r2SCAN+rVV10 run on Ag cluster of 2 atoms on β-Si3N4(10-10) carrying 4.5 NH2/nm² and 4.5 NH/nm², adsorbed without reacting with the surface (remark: this method missed its lab check; may include a change of the surface itself) finished: E(heaped or upright) − E(flat-lying) = 0.47 eV
PBEsol run on a 3-atom Al cluster on bare TaC(100), unreacted with the surface (remark: the same calculation in r2SCAN+rVV10 missed its lab check) finished: E(heaped or upright) − E(flat-lying) = 1.13 eV
RPBE run on Re5 cluster on Mo(110), adsorbed without reacting with the surface (remark: the same calculation in r2SCAN+rVV10 missed its lab check) finished: E(heaped or upright) − E(flat-lying) = 0.73 eV
HSE06+D3(BJ)//r2SCAN+rVV10 run on Nb_6 on hydroxylated monoclinic HfO2(-111), terminal OH density 2.3 nm⁻², bridging OH density 2.3 nm⁻², adsorbed without reacting with the surface (remark: the same calculation in r2SCAN+rVV10 missed its lab check; rests on an intact structure that is metastable against reacting with the surface; the program warned about an electronic state; the flat form isn't level) finished: E(heaped or upright) − E(flat-lying) = -1.15 eV
PBEsol run on a 4-atom Pd cluster on bare cubic TaN(100), distorted, unreacted with the surface (remark: the same calculation in r2SCAN+rVV10 missed its lab check; a soft, vacancy-free slab, unlike the real crystal) finished: E(heaped or upright) − E(flat-lying) = 0.42 eV
r2SCAN+rVV10 run on Re5 cluster on Rh(111), adsorbed without reacting with the surface (remark: this method missed its lab check; the slab's magnetism may be an artefact) finished: E(heaped or upright) − E(flat-lying) = 0.29 eV
HSE06+D3(BJ)//r2SCAN+rVV10 run on clean MgO(100) surface with an adsorbed Mn_6 cluster, adsorbed without reacting with the surface (remark: the same calculation in r2SCAN+rVV10 missed its lab check) finished: E(heaped or upright) − E(flat-lying) = 0.28 eV
HSE06+D3(BJ)//r2SCAN+rVV10 run on clean InP(110) surface with an adsorbed Bi_4 cluster, adsorbed without reacting with the surface (remark: the same calculation in r2SCAN+rVV10 missed its lab check) finished: E(heaped or upright) − E(flat-lying) = 0.54 eV
RPBE run on clean RuO2(110) surface with an adsorbed Sb_3 cluster, adsorbed without reacting with the surface (remark: the same calculation in r2SCAN+rVV10 missed its lab check; the slab's magnetism may be an artefact) finished: E(heaped or upright) − E(flat-lying) = 0.70 eV
r2SCAN+rVV10 run on a 3-atom Nb cluster on monolayer WS2, unreacted with the surface (remark: this method missed its lab check) finished: E(heaped or upright) − E(flat-lying) = 1.45 eV
RPBE run on 4-atom Co cluster on TiN(111) with a complete O overlayer continuing the N sublattice and H on a third of the O, adsorbed without reacting with the surface (remark: the same calculation in r2SCAN+rVV10 missed its lab check; rests on an intact structure that is metastable against reacting with the surface; an idealized termination) finished: E(heaped or upright) − E(flat-lying) = -1.36 eV
PBEsol run on a 4-atom Ti cluster on bare rutile TiO2(110), unreacted with the surface (remark: the same calculation in r2SCAN+rVV10 missed its lab check; a larger cell may hold a lower, longer shape; rests on an intact structure that is metastable against reacting with the surface; its magnetic state differs between methods; depends on the slab's thickness) finished: E(heaped or upright) − E(flat-lying) = 2.12 eV